Calculated properties

At the r2SCAN+U level, the titanium vanadium oxide TiV₃O₈ (space group Cc) shows a net magnetization of 0.25 Bohr magnetons per atom.
According to r2SCAN meta-GGA, the Sc-Ti-Co compound ScTi₅Co₆ (space group Immm) has a net magnetization of 0.39 Bohr magnetons per atom.
At the r2SCAN+U level, BaFeSi₄O₁₀ (space group P2₁2₁2) shows a net magnetization of 0.25 Bohr magnetons per atom.
According to r2SCAN+rVV10, the cesium chromium plutonium selenide Cs₂CrPu₂Se₆ (space group C2/m) has a net magnetization of 1.09 Bohr magnetons per atom.